Simulation summary

compound, symmetry, method, perfect-crystal positron annihilation lifetime [ps]
CuPt-ordered GaAlAs2, R3m, "r2SCAN, with the LDA for the positron", 236